First-principles data

r²SCAN+rVV10 gives aniline adsorbed on bare monoclinic HfO2(001) (coverage 0.95 per nm², intact) (remark: the surface is metastable, as it has a lower form) a minimum N-Hf distance between adsorbate N and surface Hf of 2.37 Å, a shortest hydrogen bond donated by the adsorbate's N-H group, H···O distance of 2.15 Å, a largest change in C-N bond length on adsorption of 0.051 Å and a largest change in N-H bond length on adsorption of 0.017 Å.
rev-vdW-DF2 gives CH<sub>3</sub>N on Hf/N-terminated HfN(100) (remark: the program warned about an electronic state) a nearest surface Hf distance from adsorbate N of 1.86 Å, a d_C–H of the adsorbed species of 1.11 Å and a d_C–N of the adsorbed species of 1.42 Å.